* orthorhombic CrAs2(010) surface [Cmc21], 11.3 Å film: HSE06 calculated band gap 0.00 eV
* Zr4FeAg, (110) film, about 9 Å thick, with Ti for the outermost Zr: vdW-DF-cx calculated band gap 0.00 eV
* monoclinic BiSb3Se4Te2 [Cm]: r2SCAN+D3(BJ) calculated band gap 0.68 eV
* Ta2WMo [P4/mmm]: PBEsol calculated band gap 0.00 eV
* monoclinic Ag2Zn2TeO6 [C2/m]: LDA calculated band gap 0.67 eV
* tetragonal La4Sn2O(100) surface [I4/mmm], 4.8 Å film: HSE06 calculated band gap 0.00 eV
* tetragonal CuIn2PSe2(100) surface [I-4m2], 10.3 Å film: r2SCAN (remark: doubtful: the gap is so narrow that the bands may be crossed or inverted) calculated band gap 0.10 eV
* orthorhombic V5InC2 [Immm]: vdW-DF2 calculated band gap 0.00 eV
* Sc2GeSe [R-3m], (10-10) surface, 4.4 Å film: HSE06 calculated band gap 0.00 eV
* Zr3Ru2NiGa3 [P-62m]: HSE06 calculated band gap 0.00 eV
* Co3CuAl4 [P2/m], (110) surface, 4.6 Å film: r2SCAN calculated band gap 0.00 eV
* VB3 [R-3m]: HSEsol calculated band gap 0.00 eV
* monoclinic W4SeS2Te5 [Cm]: optPBE-vdW calculated band gap 0.74 eV
* monoclinic VPtSe3Te [Pm]: LDA calculated band gap 0.00 eV
* monoclinic RhGaSe3 [P21/m], 2D sheet, 1 layer: r2SCAN+D3(BJ) calculated band gap 1.07 eV
* HfZrTa4Mo2C6 [Pm]: HSE12s calculated band gap 0.00 eV
* RuZn6 [Fm-3m]: LDA calculated band gap 0.00 eV
* La2SbSe [R-3m], (11-20) surface, 11.1 Å film: HSEsol calculated band gap 0.00 eV
* NiAu2Zn, (110) film, about 8 Å thick, with Pd for the outermost Au: HSE06 calculated band gap 0.00 eV
* monoclinic InAl2Ga2BP6 [Cm]: r2SCAN-L calculated band gap 0.83 eV
* monoclinic Ca2Rh2Zn [C2/c]: HSE06 calculated band gap 0.00 eV
* monoclinic La4Bi2AsN2(010) surface [C2/m], 6.2 Å film: PBEsol calculated band gap 0.00 eV
* tetragonal ZrCo2Ni4(101) surface [I4/mmm], 11.0 Å film: HISS calculated band gap 0.00 eV
* rhombohedral Na2ZrCl6 [R-3]: HSEsol calculated band gap 4.85 eV